Computed values

Si(111)/TiSi interface, with Zn segregation; r2SCAN meta-GGA; energy per unit interface area: 1.32 J/m²
tetragonal Ag2BaGeS4(001) grown on cubic antiperovskite Ca3PN(110); r2SCAN+rVV10 with HSE06 band edges; VBO (film − the substrate): -1.46 eV; CBO (film − the substrate): -1.45 eV